DFT results

amorphous In-Ga-Zn oxide (In:Ga:Zn = 2:1:2), Ga atom (bonded to 5 O; 3.86 Å from the defect) at interstitial H (charge -1; as a hydroxyl; nearest metals Zn at 2.3 Å, In at 2.5 Å, Zn at 2.5 Å, In at 2.6 Å and Ga at 2.7 Å)
functional: HSE06 on r²SCAN geometries
remark: such values missed their lab check; a learned potential made the glass; it may ionize in a larger cell; metals trap two of the electrons, and in HSE06 such forms are almost never as stable as charge +1; includes a lasting rearrangement of the glass
quadrupole coupling C_Q of ⁷¹Ga: -21.0 MHz

amorphous Ga-Zn oxide (Ga:Zn = 5:1), Ga atom (bonded to 5 O; 3.13 Å from the defect) at an O vacancy holding one H (charge -1; as H on metal; the missing O was bonded to 3 Ga; nearest metals Ga at 1.6 Å, Ga at 1.8 Å, Ga at 2.1 Å, Ga at 3.4 Å and Ga at 3.4 Å)
functional: LAK on r²SCAN geometries
remark: such values missed their lab check; a learned potential made the glass; metals trap two of the electrons, and in HSE06 such forms are almost never as stable as charge +1
quadrupole coupling C_Q of ⁷¹Ga: 8.8 MHz

a-InGaZnO (In:Ga:Zn = 3:1:2), Ga atom (bonded to 5 O; to 4 O without the defect; 3.86 Å from the defect) at interstitial H (charge -1; as a hydroxyl; nearest metals Ga at 2.4 Å, In at 2.6 Å, Zn at 2.7 Å, In at 2.7 Å and In at 2.9 Å)
functional: DFT-r2SCAN
remark: such values missed their lab check; a learned potential made the glass; metals trap two of the electrons, and in HSE06 such forms are almost never as stable as charge +1; includes a lasting rearrangement of the glass
quadrupole coupling C_Q of ⁷¹Ga: 10.3 MHz
field-gradient asymmetry η: 0.64

amorphous In-Ga-O with In:Ga = 1:5, Ga atom (bonded to 4 O; 2.75 Å from the defect) at an O vacancy (charge +2; the missing O was bonded to 4 Ga; nearest metals Ga at 2.2 Å, Ga at 2.2 Å, Ga at 2.5 Å, Ga at 2.7 Å and Ga at 3.5 Å)
functional: LAK on r²SCAN geometries
remark: such values missed their lab check; a learned potential made the glass
quadrupole coupling C_Q of ⁷¹Ga: 18.2 MHz

low-density amorphous InGaZnO4 (5.24 g/cm³), Ga atom (bonded to 4 O; 2.76 Å from the defect) at an O vacancy (charge +2; the missing O was bonded to 1 In, 1 Ga and 2 Zn; nearest metals In at 2.3 Å, Zn at 2.4 Å, Zn at 2.5 Å, Ga at 2.8 Å and Zn at 3.4 Å)
functional: HSE06 on r²SCAN geometries
remark: such values missed their lab check; a learned potential made the glass
quadrupole coupling C_Q of ⁷¹Ga: -27.9 MHz

Ga2O3 (amorphous), Ga atom (bonded to 5 O; to 4 O without the defect; 3.31 Å from the defect) at interstitial H (charge -1; as H on metal; nearest metals Ga at 1.6 Å, Ga at 2.2 Å, Ga at 2.5 Å, Ga at 2.6 Å and Ga at 3.2 Å)
functional: LAK on r²SCAN geometries
remark: such values missed their lab check; a learned potential made the glass; usually not the lowest form at this charge; includes a lasting rearrangement of the glass
quadrupole coupling C_Q of ⁷¹Ga: -14.7 MHz

amorphous In-Ga oxide (In:Ga = 3:1), Ga atom (bonded to 5 O; 3.76 Å from the defect) at interstitial H (charge +1; as a hydroxyl; nearest metals In at 2.8 Å, Ga at 2.9 Å, In at 2.9 Å, In at 3.1 Å and In at 3.1 Å)
functional: DFT-r2SCAN
remark: such values missed their lab check; a learned potential made the glass; includes a lasting rearrangement of the glass
quadrupole coupling C_Q of ⁷¹Ga: -12.1 MHz
field-gradient asymmetry η: 0.55

a-InGaZnO (In:Ga:Zn = 1:4:1), Ga atom (bonded to 4 O; 3.74 Å from the defect) at interstitial H (charge +1; as a hydroxyl; nearest metals In at 2.5 Å, In at 2.7 Å, Ga at 3.0 Å, In at 3.2 Å and In at 3.3 Å)
functional: HSE06 on r²SCAN geometries
remark: such values missed their lab check; a learned potential made the glass
quadrupole coupling C_Q of ⁷¹Ga: 25.3 MHz

a-InGaZnO (In:Ga:Zn = 2:2:1), Ga atom (bonded to 4 O; 3.28 Å from the defect) at interstitial H (charge -1; as H on metal; nearest metals In at 1.7 Å, Ga at 2.5 Å, Ga at 2.6 Å, Ga at 3.3 Å and Ga at 3.3 Å)
functional: LAK on r²SCAN geometries
remark: such values missed their lab check; a learned potential made the glass; the structure isn't a minimum in HSE06; usually not the lowest form at this charge
quadrupole coupling C_Q of ⁷¹Ga: 17.8 MHz

amorphous In-Ga oxide (In:Ga = 1:1), Ga atom (bonded to 5 O at 1.85 to 2.09 Å), defect-free, quenched sample 3
functional: HSE06 on r²SCAN geometries
remark: such values missed their lab check; a learned potential made the glass
quadrupole coupling C_Q of ⁷¹Ga: -20.3 MHz

amorphous In-Ga-Zn oxide (In:Ga:Zn = 4:2:3), Ga atom (bonded to 5 O at 1.89 to 2.10 Å), defect-free, quenched sample 5
functional: DFT-r2SCAN
remark: such values missed their lab check; a learned potential made the glass; the sign means little, as η is near 1
quadrupole coupling C_Q of ⁷¹Ga: 8.6 MHz
field-gradient asymmetry η: 0.96

amorphous Ga-Zn-O with Ga:Zn = 2:1, Ga atom (bonded to 4 O; 2.99 Å from the defect) at an O vacancy holding two H (charge 0; as two H on metals; the missing O was bonded to 3 Ga; nearest metals Ga at 1.6 Å, Ga at 2.2 Å, Ga at 3.1 Å, Zn at 3.2 Å and Ga at 3.3 Å)
functional: HSE06 on r²SCAN geometries
remark: such values missed their lab check; a learned potential made the glass
quadrupole coupling C_Q of ⁷¹Ga: 22.8 MHz

amorphous Ga-Zn-O with Ga:Zn = 1:2, Ga atom (bonded to 5 O; 3.88 Å from the defect) at interstitial H (charge -1; as H on metal; nearest metals Zn at 1.7 Å, Zn at 1.7 Å, Zn at 2.6 Å, Ga at 2.6 Å and Zn at 3.4 Å)
functional: LAK on r²SCAN geometries
remark: such values missed their lab check; a learned potential made the glass; usually not the lowest form at this charge
quadrupole coupling C_Q of ⁷¹Ga: 7.7 MHz

amorphous In-Ga-Zn oxide (In:Ga:Zn = 1:2:1), Ga atom (bonded to 4 O at 1.82 to 1.87 Å) (the higher in coupling of 2 such), defect-free, quenched sample 4
functional: r²SCAN with semicore states
remark: such values missed their lab check; a learned potential made the glass
quadrupole coupling C_Q of ⁷¹Ga: 13.1 MHz

a-InGaZnO (In:Ga:Zn = 1:3:2), Ga atom (bonded to 4 O and 1 H; to 4 O without the defect; 1.83 Å from the defect) at an O vacancy holding one H (charge +1; as H on metal; the missing O was bonded to 1 In, 1 Ga and 2 Zn; nearest metals Ga at 1.8 Å, Zn at 1.9 Å, In at 2.4 Å, Zn at 2.6 Å and Ga at 3.6 Å)
functional: LAK on r²SCAN geometries
remark: such values missed their lab check; a learned potential made the glass
quadrupole coupling C_Q of ⁷¹Ga: 14.9 MHz

a-InGaZnO (In:Ga:Zn = 10:1:1), Ga atom (bonded to 4 O at 1.83 to 1.88 Å), pristine structure from quench run 4
functional: r²SCAN with semicore states
remark: such values missed their lab check; a learned potential made the glass
quadrupole coupling C_Q of ⁷¹Ga: -10.8 MHz

a-InGaZnO (In:Ga:Zn = 1:3:6), Ga atom (bonded to 5 O; to 4 O without the defect; 2.42 Å from the defect) at interstitial H (charge -1; as a hydroxyl; nearest metals Zn at 2.4 Å, Ga at 2.4 Å, Zn at 2.6 Å, Ga at 2.9 Å and Zn at 3.2 Å)
functional: HSE06 on r²SCAN geometries
remark: such values missed their lab check; a learned potential made the glass; it may ionize in a larger cell; metals trap two of the electrons, and in HSE06 such forms are almost never as stable as charge +1
quadrupole coupling C_Q of ⁷¹Ga: 20.6 MHz

a-InGaZnO (In:Ga:Zn = 3:1:1), Ga atom (bonded to 4 O at 1.81 to 1.91 Å), pristine structure from quench run 2
functional: DFT-r2SCAN
remark: such values missed their lab check; a learned potential made the glass
quadrupole coupling C_Q of ⁷¹Ga: -14.6 MHz
field-gradient asymmetry η: 0.80

amorphous In-Ga-O with In:Ga = 2:1, Ga atom (bonded to 4 O; 3.17 Å from the defect) at an O vacancy holding one H (charge -1; as H on metal; the missing O was bonded to 2 In and 1 Ga; nearest metals In at 1.8 Å, In at 2.2 Å, Ga at 2.9 Å, Ga at 3.2 Å and Ga at 3.2 Å)
functional: HSE06 on r²SCAN geometries
remark: such values missed their lab check; a learned potential made the glass; it may ionize in a larger cell; metals trap two of the electrons, and in HSE06 such forms are almost never as stable as charge +1
quadrupole coupling C_Q of ⁷¹Ga: 28.0 MHz

a-InGaZnO (In:Ga:Zn = 4:1:1), Ga atom (bonded to 4 O; to 5 O without the defect; 2.95 Å from the defect) at an O vacancy holding one H (charge -1; as H on metal; the missing O was bonded to 1 In and 2 Ga; nearest metals Zn at 1.7 Å, In at 1.8 Å, In at 2.3 Å, In at 2.4 Å and Ga at 3.5 Å)
functional: DFT-r2SCAN
remark: such values missed their lab check; a learned potential made the glass; metals trap two of the electrons, and in HSE06 such forms are almost never as stable as charge +1
quadrupole coupling C_Q of ⁷¹Ga: 22.5 MHz
field-gradient asymmetry η: 0.59

a-InGaZnO (In:Ga:Zn = 2:1:1), Ga atom (bonded to 4 O; 2.24 Å from the defect) at an O vacancy holding one H (charge +1; as H on metal; the missing O was bonded to 1 In, 1 Ga and 2 Zn; nearest metals In at 1.9 Å, Zn at 2.0 Å, Zn at 2.1 Å, Ga at 2.2 Å and Ga at 3.6 Å)
functional: HSE06 on r²SCAN geometries
remark: such values missed their lab check; a learned potential made the glass
quadrupole coupling C_Q of ⁷¹Ga: -15.3 MHz

a-InGaZnO (In:Ga:Zn = 1:1:2), Ga atom (bonded to 4 O; 3.32 Å from the defect) at an O vacancy holding one H (charge +1; as H on metal; the missing O was bonded to 1 In, 1 Ga and 2 Zn; nearest metals Zn at 1.6 Å, In at 2.0 Å, Ga at 2.5 Å, Zn at 3.1 Å and Zn at 3.3 Å)
functional: DFT-r2SCAN
remark: such values missed their lab check; a learned potential made the glass; includes a lasting rearrangement of the glass
quadrupole coupling C_Q of ⁷¹Ga: 11.7 MHz
field-gradient asymmetry η: 0.80

amorphous In-Ga-Zn oxide (In:Ga:Zn = 1:1:4), Ga atom (bonded to 4 O; 3.88 Å from the defect) at interstitial H (charge -1; as H on metal; nearest metals Zn at 1.6 Å, Zn at 1.7 Å, Zn at 2.9 Å, Ga at 3.2 Å and In at 3.5 Å)
functional: HSE06 on r²SCAN geometries
remark: such values missed their lab check; a learned potential made the glass; usually not the lowest form at this charge; includes a lasting rearrangement of the glass
quadrupole coupling C_Q of ⁷¹Ga: -15.5 MHz

amorphous Ga-Zn oxide (Ga:Zn = 1:5), Ga atom (with a share of the trapped electrons; neighbours O at 1.89, 1.90 and 1.96 Å; nearest metal Zn at 2.52 Å; 1.57 Å from the defect) at an O vacancy (charge 0; the missing O was bonded to 1 Ga and 2 Zn; nearest metals Ga at 1.6 Å, Zn at 1.7 Å, Zn at 2.4 Å, Zn at 2.8 Å and Zn at 2.8 Å)
functional: LAK on r²SCAN geometries
remark: such values missed their lab check; a learned potential made the glass
quadrupole coupling C_Q of ⁷¹Ga: -18.7 MHz
field-gradient asymmetry η: 0.38